Calculated properties

CsMo₃Te₃ [P6₃/m] | r2SCAN+rVV10 | states at Fermi level with spin-orbit coupling: 0.12 per eV per atom
ordered Sr₁.₅Ca₀.₅Bi [Ibam] | r2SCAN+rVV10 | hole mass (along c): 0.62 m_e | hole mass (along b): 0.64 m_e | hole mass (along a): 0.65 m_e